DFT results

formula	space group	system	method	result
tetragonal TiNiSi<sub>2</sub>	P4/mmm	biaxial ε<sub>∥</sub> = +1.5%, (110) plane	PBEsol	volume per atom 12.7 Å³ per atom
altaite (PbTe)	-	ε<sub>biax</sub> = +1% in the (001) plane, all other strains zero	PBEsol	E<sub>strain</sub> 2.575 meV atom⁻¹; average in-plane stress (tensile positive) 1.215 GPa
HfSiO4	Cmmm	-	SCAN	theoretical minimum direct band gap 2.427 eV
ZnPdSr2Si6	Cm	under 20 GPa	PBE	DOS near E<sub>F</sub> (about ±0.2 eV) 0.215 states/eV per atom